{"compound": "the gas-phase reaction IrBr3 → IrBr2 + Br", "method": "a collision-limit estimate on r2SCAN-D4//PBE0-D3(BJ)", "remark": "not checked against measurements; a ground state's spin is unsure; spin-orbit coupling is treated only roughly", "log10 k_∞ (s⁻¹), upper bound, 200 °C": -9.5, "log10 k_∞ (s⁻¹), upper bound, 300 °C": -5.2, "log10 k_∞ (s⁻¹), upper bound, 400 °C": -2.2}
{"compound": "gas-phase reaction W(O)Me4 → W(O)Me3 + Me", "method": "a collision-limit estimate on CCSD(T)//PBE0-D3(BJ)", "remark": "not checked against measurements", "log10 k_∞ (s⁻¹), upper bound, 200 °C": -1.2, "log10 k_∞ (s⁻¹), upper bound, 300 °C": 2.4, "log10 k_∞ (s⁻¹), upper bound, 400 °C": 4.9}